[rev-vdW-DF2//r²SCAN+rVV10] a-SiO₂ with a surface OH coverage of 4.1 per nm², reaction [C2H2N3]* + Mo(CO)6 → [C2H2N3]Mo(CO)5* + CO at a full inhibitor layer of 1,2,4-triazole (bound by triazole + OH* → C2H2N3* + H2O; 3.4 per nm²), 1.45 nm² cell (remark: not checked against measurements; an unconfirmed saddle; one patch of a glass that a learned potential made; the slab has a lower form): ΔE‡ relative to the separated reactants = 0.88 eV, activation barrier from the adsorbed state = 1.38 eV